Formula & Space group & Functional & Remark & Energy of mixing from Li2FeNi3O8 and Ag2FeNi3O8 in the R-3m structure [meV/atom] \\
\hline
Ag1 Fe1 Li1 Ni3 O8 & R3m, no. 160 & PBE+U & doubtful: it includes the strain energy of another functional's geometry & -56.22 \\